DFT results

| Compound | Space group | Case | Functional | Remark | Result |
|---|---|---|---|---|---|
| MgTe3Zn2 | No. 9 | - | hybrid DFT (HSE06) | - | theoretical direct band gap 2.51 eV |
| PdSiZr4(201) slab | No. 124 | - | DFT (r2SCAN) | - | surface energy 2.0 J/m2 |
| MgHf3N4 | C2/m | (201) surface | DFT (r2SCAN) | - | surface energy 1.7 J/m2 |
| CdHg2STe2 | No. 36 | Ni in an interstitial position | r²SCAN+rVV10 | may include the filling of a band | binding energy of an extra nickel atom to the host lattice -1.26 eV |
| AlNO2Zn2 | No. 36 | carriers: holes | HSE06 with spin-orbit coupling where it matters, at 300 K | - | hole density-of-states effective mass (HSE06) 2.32 m_0 |
| SrZrSiO5 | C2/c | - | r²SCAN+rVV10 | - | volume 13 Å³/atom |
| HfNTi3(001) slab | No. 31 | - | RPBE | - | adsorption energy of CO calculated with the RPBE functional -3.03 eV |
| BRuTa | No. 51 | - | r²SCAN+rVV10 | - | volume 12 Å³/atom |